| Formula | Case | Functional | Remark | Result |
|---|---|---|---|---|
| otherwise H-passivated Si(001)-(2×1) surface | band of the antisymmetric deformation of GeH3 bonded to Ge (mixed with the antisymmetric deformation of GeH3 bonded to Si; 3 modes per cell) at the reacting site after the step Ge2H6(g) → GeH3* + GeH3* (at neighbouring atoms of two dimers in one row (bare Si and bare Ge)), supercell cross-section 2.4 nm² | r2SCAN+rVV10 | the product may have lower forms | lowest harmonic frequency in the band 869 cm-1; harmonic wavenumber of the highest mode in the band 878 cm-1 |
| freestanding GaN thin film with (101̄0) orientation and 6 cation layers derived from the wurtzite structure (P63mc) | 2×1 lateral supercell (A = 33 Å²), top and bottom surfaces each carrying 2 HF | r2SCAN+rVV10 | the same calculation in HSE06 missed its lab check; sensitive to the arrangement of H; the k-mesh can miss a band edge | ionisation energy from the bulk band edge (mean of both faces) 7.97 eV |
| a-InGaZnO₄ (low density, 4.75 g/cc) | O atom (bonded to 1 In and 2 Ga; 2.85 Å from the defect) at an O vacancy holding one H (charge +1; as H on metal; the missing O was bonded to 1 In, 2 Ga and 1 Zn; nearest metals Ga at 1.9 Å, Ga at 2.2 Å, In at 2.3 Å, Zn at 2.5 Å and Ga at 3.0 Å) | LAK on r2SCAN geometries | such values missed their lab check; a learned potential made the glass | nuclear quadrupole coupling constant C_Q of ¹⁷O 4.80 MHz |
| the reaction Mo(NH)F3* → Mo(HF)NF2* on Mo/N-terminated β-Mo2N(001) | - | RPBE//rev-vdW-DF2 | - | energy barrier for the surface reaction from the adsorbed initial state 1.87 eV |